Computed values

compound; symmetry; method; remark; enthalpy of mixing ΔH_mix from the P2 end members YTaCl8 and YTaBr8 [meV per atom]
YTaBr7Cl; P1; r²SCAN; doubtful: it includes the strain energy of another functional's geometry; -0.575